Simulation summary

HSE06 gives the Si diffusion step along Si⁰–Si³⁺–O in SiO2/Si(001) interface model A (entry 14, d(Si–Si) = 2.34 Å, ∠Si–O–Si = 138°) a formation energy E_f relative to the atom in bulk crystalline Si of 4.05 eV.